Simulation summary

Compound & Case & Functional & Remark & Binding energy of the Mo 3d5/2 photoemission line (zero at the Fermi level, calibrated using one measured line) [eV] & ΔBE(Mo 3d5/2) vs. the substrate peak [eV] \\
\hline
bare Mo(110) & surface Mo atom (bonded to 10 Mo, and to S of the adsorbate; 0.1 Å above the adsorbate-free surface's top heavy atom; one of 2 alike) beside intact adsorbed MeSH, coverage 0.89 per nm² & PBEsol ΔSCF on r2SCAN+rVV10 geometries & its lab check passed, but had no case like this; at best metastable, as a reacted form is lower & 227.71 & -0.18 \\